| Formula | Space group | System | Method | Remark | Result |
|---|---|---|---|---|---|
| Ga2 In3 P5 | R3m, #160 | under biaxial strain of -4.5% in the (0001) plane | GFN1-xTB (tight binding) | - | energy relative to the unstrained cell 44.07 meV/atom; mean in-plane stress, positive in tension -6.706 GPa |
| Al9 Ta2 Ti1 | Fmmm, #69 | under biaxial strain of +1% in the (001) plane | EAM (force field) | - | energy relative to the unstrained cell 1.548 meV/atom; mean in-plane stress, positive in tension 1.421 GPa |
| BaFe2TiO6 | R3 | -1% uniaxial strain along [0001] | rigid-ion Morse (force field) | - | energy relative to the unstrained cell 0.826 meV/atom; uniaxial stress, positive in tension -2.224 GPa |
| cinnabar-type HgO | - | under biaxial strain of +1.5% in the (0001) plane | MACE-MPA-0+D3(BJ) (machine-learned potential) | - | energy relative to the unstrained cell 1.426 meV/atom; mean in-plane stress, positive in tension 0.883 GPa |
| Sr2TiSnO6 | Fm-3m | -0.5% biaxial strain in the (110) plane | DFT-PBE | - | energy relative to the unstrained cell 0.705 meV/atom; mean in-plane stress, positive in tension -1.594 GPa |
| murashkoite (FeP) | - | +2% biaxial (001) strain at constant perpendicular cell length | PET-OMat-S (machine-learned potential) | not the ground state | energy relative to the unstrained cell 12.42 meV/atom; mean in-plane stress, positive in tension 8.268 GPa |
| InGa5AlSb7 | R3m | +0.8% biaxial strain in the (10-10) plane | DFT-PBE | - | energy relative to the unstrained cell 0.991 meV/atom; mean in-plane stress, positive in tension 0.702 GPa |
| Pt1 Se8 Sn1 Zr2 | - | two-dimensional (2D) nanosheet, uniaxially strained by +0.8% along a shortest lattice vector | DFT (LDA) | - | energy relative to the unstrained cell 0.244 meV/atom; uniaxial stress, positive in tension 0.343 N/m |
| Hf1 N6 Zr5 | P-6m2, #187 | +2.4% biaxial (11-20) strain at constant perpendicular cell length | PET-OMat-S (machine-learned potential) | - | energy relative to the unstrained cell 23.04 meV/atom; mean in-plane stress, positive in tension 12.13 GPa |
| beta-K2Hg3Ge2S8 | - | uniaxial strain ∥ [100]: +3%, transverse dimensions constant | CHGNet 0.3.0 (machine-learned potential) | - | energy relative to the unstrained cell 1.443 meV/atom; uniaxial stress, positive in tension 0.527 GPa |
| Fe3NiB2 | Fmm2 | +1.12% shear strain between [001] and [100] | PET-OMat-S (machine-learned potential) | - | energy relative to the unstrained cell 0.388 meV/atom; shear stress 1.287 GPa |
| Cd2 S2 Se1 Zn1 | P3m1, #156 | under +6.75% shear between [0001] and [1-100] | DFT-PBE | - | energy relative to the unstrained cell 5.920 meV/atom; shear stress 1.098 GPa |
| lonsdaleite Si | - | -2.25% biaxial (0001) strain at constant perpendicular cell length | DFT (r2SCAN) | - | energy relative to the unstrained cell 16.99 meV/atom; mean in-plane stress, positive in tension -6.253 GPa |
| Al2 C2 Nb3 Ti1 | P3m1, #156 | under biaxial strain of +2.4% in the (0001) plane | PET-MAD-S 1.6 (machine-learned potential) | - | energy relative to the unstrained cell 14.76 meV/atom; mean in-plane stress, positive in tension 6.606 GPa |
| Li1 Mg14 O16 Sb1 | P4/mmm, #123 | +1.5% biaxial (110) strain at constant perpendicular cell length | PET-OMAD-S (machine-learned potential) | - | energy relative to the unstrained cell 4.929 meV/atom; mean in-plane stress, positive in tension 5.180 GPa |
| C1 Mo1 N3 Ta1 V2 | P3m1, #156 | under biaxial strain of +1.2% in the (0001) plane | MACE-MPA-0 (machine-learned potential) | - | energy relative to the unstrained cell 5.189 meV/atom; mean in-plane stress, positive in tension 6.886 GPa |